Computed values

* melt-quenched amorphous InGaZnO₄ (quench rate 270 K/ps), O atom (bonded to 1 In, 1 Ga and 1 Zn at 1.84 to 2.09 Å), quenched structure 5, no defects: r2SCAN (remark: such values missed their lab check; a learned potential made the glass) C_Q(¹⁷O) 3.96 MHz, quadrupolar asymmetry parameter ηQ 0.83